Simulation summary

The (C(N) + V(N)) complex in β-Si3N4 (at N sites with 3 Si neighbors (average 1.74 Å) and 3 Si neighbors (average 1.74 Å), spin moment 1 μB in the -1 charge state and 0 μB in the -2 charge state, with the -1 charge state in a metastable structure) was studied in DFT-HSE06 (remark: the pair isn't bound at some charges), where its mass-weighted displacement ΔQ between charge states -1 and -2 equals 1.69 amu^½ Å and its maximum ionic displacement between the -1 and -2 charge states equals 0.22 Å.
A C atom (bonded to 3 H and N; C-N 1.45 Å) of intact adsorbed AlH3(NMe3) on Ir(111)-(2×2)-O (θ = 1/4, fcc sites) (adsorbed at an areal density of 0.98/nm²) was studied in r2SCAN ΔSCF on r2SCAN+rVV10 geometries (remark: its lab check passed, but had no case like this; at best metastable, as a reacted form is lower), where its C 1s BE (vs. EF, one-point calibration to experiment) equals 284.33 eV.
Within rev-vdW-DF2, a 4-layer stack of GaSe in AbbA BccB CaaC AccA stacking (sites lettered from the bottom, anions in capitals) (remark: not checked against measurements; sensitive to the choice of valence shells) is found to have an Eb per interface of 15.59 meV Å⁻².
Within DFT-r2SCAN, oxygen interstitial near the heterointerface of an amorphous Al2O3 film on amorphous In3GaZn2O8 (2.7 Å into the amorphous In3GaZn2O8 from interface 1, bonded to 1 In + 1 O + 1 Zn at charge +1, bonded to 2 Ga + 1 In at charge -2, Fermi level at the VBM of amorphous In3GaZn2O8, against O2 molecules) (remark: one site in one model; the defect moves or rebonds away from this site; not converged with the cell's size; not checked against measurements) is found to have a formation energy for a defect charge of 0 of 0.88 eV.
An O atom (bonded to 1 In and 2 Zn at 1.88 to 2.09 Å) in amorphous phase of In-Ga-Zn-O with 3:1:1 cation stoichiometry (sample 6, generated by quenching, no defect introduced) was studied in LAK on r2SCAN geometries (remark: such values missed their lab check; a learned potential made the glass), where its ¹⁷O QCC (C_Q) equals 4.26 MHz.
The point defect V(Zn) in ZnTe in F-43m (total spin moment of 0 μB in the 0 charge state and 1 μB in the -1 charge state) was studied in DD-r2SCAN + one-dimensional multiphonon theory with HSE06 coupling (remark: the spin is unsure; one vibration describes it poorly; other routes probably dominate; such values missed their lab check badly, and real capture can be far faster), where its σn(T = 300 K) for direct multiphonon capture of an electron at a defect of charge 0 equals 2.7e-20 cm².
Within HSE06 on r2SCAN+rVV10 geometries, a freestanding (100)-oriented antipolar Pbca ZrO2 thin film with a thickness of 6 cation layers (indices defined for lattice constants 10.1, 5.3, 5.1 Å, nothing adsorbed) (remark: not checked against measurements; it may have no barrier to the lower form; only metastable) is found to have an E_surf (mean of both faces) of 1.8 J m⁻², an energy above the bulk monoclinic (P21/c) polymorph of 542.8 meV per cation and a magnitude of the vacuum potential step across the slab of 0.00 eV.
A free-standing (101) nanofilm (thickness 1.17 nm) of Ta2Si in I4/mcm ([010] transport at 300 K, 18 atomic layers, two Ta-terminated surfaces with an as-cut outer Ta–Si interlayer distance of 0.34 Å) was studied in RPBE on rescaled r2SCAN geometries (remark: not checked against measurements), where its ballistic conductance per unit width at E − EF = -0.2 eV equals 4.49 G₀/nm, its ballistic conductance per unit width at E − EF = -0.1 eV equals 4.45 G₀/nm, its ballistic conductance per unit width at E − EF = +0.1 eV equals 3.90 G₀/nm and its ballistic conductance per unit width at E − EF = +0.2 eV equals 4.18 G₀/nm.
Within rev-vdW-DF2, outward H diffusion at Mo(111) (H_sub → H_ads between lowest-energy sites, starting depth ≤ 2.15 Å, weakest-bound of 8 adatoms per cell (15.5 nm⁻²), the rest coadsorbed) (remark: not checked against measurements; a lower route may have been missed; rough, as the saddle is mainly a motion of other atoms) is found to have a ZPE correction to Ea of -0.01 eV and a frequency factor at 300 °C of 9.9e+12 s⁻¹.
Within DD-PBE0 on HSE06 geometries, the (Mg(Al) + Sc(Al)) complex in wurtzite AlN in P6_3mc (charge 0, spin 1/2, about Cs symmetry, nucleus: Sc with 4 N at 2.04 to 2.05 Å, part of the defect, 4.98 Å from the atom with the most spin) is found to have a Voronoi spin population of the atom of 0.006 electrons.
SnS-type Ge2SSe monolayer, GeS side up and GeSe side down (uniform polarization reversal at fixed lattice) was studied in DFT (LDA) (remark: not checked against measurements), where its polarization switching barrier equals 51.52 meV per 4-atom cell.
Within DFT-HSE06, a Si atom (bonded to 4 O at 1.59 to 1.64 Å; bonded to the added O; 1.8 Å into the amorphous SiO2 from the interface) at interstitial O (charge 0; 0.4 Å into the amorphous SiO2 from the interface) in a stack of a-Al2O3/a-SiO2 stack (remark: one small model of the interface; includes a wider rearrangement of the stack; atoms move off their sites; a lower structure may be missing) is found to have a q_IAO(Si) in the ground state of 1.82 e.
a wurtzite-structured Al0.67Sc0.33N(0001) thin film with ruthenium (0001) top and bottom electrodes shorted together (10 cation planes across the film, ordered cation sublattice with zigzag chains of the minority species, film's in-plane lattice imposed on hcp Ru, abrupt interfaces and a single domain assumed) was studied in RPBE on r2SCAN+rVV10 geometries (remark: the same calculation in HSE06 missed its lab check), where its electron SBH at the interface on the tail side of the polarization vector equals 1.25 eV, its EC − EF at the interface that the polarisation points towards equals 1.57 eV, its p-type Schottky barrier with polarisation pointing away from the interface equals 1.74 eV and its depth of the valence-band maximum below the electrode Fermi level (P toward the interface) equals 1.42 eV.
Within rev-vdW-DF2, the band of the antisymmetric Zn-O stretch of O bonded to Mo and three Zn (mixed with the antisymmetric Mo-O stretch of O bonded to Mo and three Zn; the higher in wavenumber of 2 such; one mode per cell) at the reacting site after the step MoO2Cl2 → MoO2Cl* + Cl* on bare wurtzite ZnO(10-10) (1.3 nm² cell) (remark: such values missed their lab check in r2SCAN+rVV10; the product may have lower forms; less sure, as it couples to atoms that were held) is found to have a wave number (harmonic) of 469 cm^-1.
interstitial O near the interface of SiO2 on the polar faces of Al0.25Ga0.75N (5.7 Å into the amorphous SiO2 from interface 2, the N face, (000-1), of Al0.25Ga0.75N against SiO2, bonded to 1 O + 1 Si at charge +1, bonded to 1 Ga + 1 Si at charge -2) was studied in DFT-HSE06 (remark: one site in one model; this method missed its lab check; includes rebonding), where its optical (vertical) defect level for charge +1 → 0, referenced to the valence band edge of Al0.25Ga0.75N equals 2.48 eV, its E(q = 0, geometry of q = +1) − E(q = 0, relaxed geometry) equals 2.08 eV and its mass-weighted displacement ΔQ between charge states +1 and 0 equals 8.8 amu^½ Å.
held-flat layered hexagonal Al0.67Sc0.33N with P on the anion site at 4.17% occupancy (zero stress, one Al32Sc16P2N46 special quasirandom structure (SQS)) was studied in DFT-PBEsol (remark: not checked against measurements), where its relative energy (wurtzite phase = 0) equals 108.8 meV per formula unit.
The reaction O-In(NMe2)2* + NH3 → O-In(NH2)(NMe2)* + HNMe2 (co-reactant's ligand exchange; following O-H* + In(NMe2)3 → O-In(NMe2)2* + HNMe2; the grafted In is bonded to one O and one OH of the surface) on α-cristobalite SiO2(101) with a single-silanol surface concentration of 4.9 × 10¹⁴ cm⁻² (periodic cell with a 1.63 nm² cross section) was studied in r2SCAN+rVV10 (remark: the saddle covers only a later part of the step; the starting surface has a lower form), where its TS imaginary frequency (lower bound) equals 386 cm^-1.
Within r2SCAN+rVV10//rev-vdW-DF2, formation of solid MoSi2 from gaseous Mo(N(CH3)2)4 and 6 SiH2I2 with 4 SiHI3, 4 CH3NCH2 and 6 H2 as gaseous by-products (remark: this method missed its lab check, putting depositions too far uphill) is found to have a ΔE_elec of reaction of 1.90 eV, a Gibbs reaction energy at 200 °C, all gases at 1 bar each of -3.04 eV, a Gibbs reaction energy at 300 °C, all gases at 1 bar each of -3.90 eV and a Gibbs reaction energy at 400 °C, all gases at 1 bar each of -4.78 eV.
An O atom (bonded to 3 Ga; 4.00 Å from the defect) at an O vacancy holding two H (charge 0; as two H on metals; the missing O was bonded to 2 Ga and 1 Zn; nearest metals Ga at 1.7 Å, Zn at 1.8 Å, Ga at 2.1 Å, Ga at 3.0 Å and Ga at 3.3 Å) in amorphous ternary oxide containing gallium and zinc in a mole ratio of 2 to 1 was studied in DFT-r2SCAN (remark: not checked against measurements; a learned potential made the glass; with the core hole its sign may differ), where its ΔEB(O 1s, initial state) with respect to the pristine-film O average equals 0.06 eV and its initial-state oxygen 1s core-electron binding energy minus that of the same atom without the defect equals 0.09 eV.
CH2CHCH2/NiAl(100) (Al-terminated) was studied in RPBE//rev-vdW-DF2 (remark: the same calculation in rev-vdW-DF2 missed its lab check), where its formation energy ΔEf with respect to gaseous CH4 and H2 equals 2.30 eV.
polar orthorhombic (Pca21) ZrO2 with Sc on 12.5% of the cation sites and Mo on 6.25% of the cation sites (stress-free, one quasi-random Zr26Sc4Mo2O64 cell) was studied in r2SCAN+rVV10 (remark: not checked against measurements), where its cell parameter a equals 5.272 Å, its unit-cell parameter b equals 5.043 Å and its lattice constant c equals 5.070 Å.
An O atom (bonded to 4 Zn; 2.80 Å from the defect) at an O vacancy (charge +2; the missing O was bonded to 1 Ga and 2 Zn; nearest metals Zn at 1.8 Å, Zn at 1.8 Å, Ga at 2.9 Å, Zn at 3.1 Å and Zn at 3.5 Å) in amorphous ternary oxide containing gallium and zinc in a mole ratio of 1 to 5 was studied in LAK on r2SCAN geometries (remark: such values missed their lab check; a learned potential made the glass), where its ¹⁷O QCC (C_Q) equals -2.23 MHz.
Within HSE06 on r2SCAN geometries, ZnO (P63mc) with Hf on 6.25% of the Zn sites (2.6×10²¹ cm⁻³) (periodic array of neutral dopants, at the undoped r2SCAN lattice, site symmetry 3m, no spin-orbit coupling) (remark: not checked against measurements; another form is close in energy, and other methods may prefer it) is found to have a v_doped/v_undoped (band velocity at the Fermi surface, supercell folding corrected) of 0.97, a spectral weight of the band crossing EF after unfolding of 76 %, a Hf character of the band at the Fermi surface of 3.9 % and a replaced-atom character of the undoped band at the Fermi surface of 2.6 %.
Within PBE0-D3(BJ)/SMD//B3LYP-D4, Si-O scission by HF(aq) in SiF3-OZr(OH)3 (Zr silicate cluster) (3 additional explicit water molecules, 1 M etchant, associative mechanism) (remark: this method missed its lab check; includes the metal's uptake of water; the metal may hold too few waters; forms with a further bridge, which can be much lower, were left out) is found to have a ΔGRC relative to isolated reactants (T = 25 °C) of -32.3 kJ/mol, a Gibbs free energy change at 25 °C from the separated reactants to transition state 1 (Si-F bond-forming step) of -15.3 kJ/mol, a Gibbs free energy of the first intermediate (adduct) relative to the separated reactants at 25 °C of -40.5 kJ/mol, a Gibbs energy ΔG at 25 °C of transition state 2 (2 hydrogen transfers) referenced to infinitely separated reactants of -1.2 kJ/mol, a free energy of intermediate 2 (an adduct) with respect to the isolated reactants at 25 °C of -23.1 kJ/mol and a G(TS3, Si-O forming) − G(separated reactants) at 25 °C of -6.9 kJ/mol.